Computed values

crystal  symmetry  functional  result
CsZn2BO3Cl2  No. 155  evGW@r2SCAN  theoretical band-gap energy 7.55 eV
CaHg2Zn2Se5  No. 119  r2SCAN  crystallographic density Dx 5.817 g/cm³; average nearest-neighbor distance 2.590 Å; a 4.243 Å; lattice constant c 30.66 Å; average nearest-neighbor distance at the 4-coordinate Ca site 2.798 Å
InGa3PAs3  No. 25  PET-OMat-S (machine-learned potential)  atomic volume 24.4 Å³/atom
HfTaTi2N4  I4/mmm  r2SCAN  theoretical band-gap energy 0.00 eV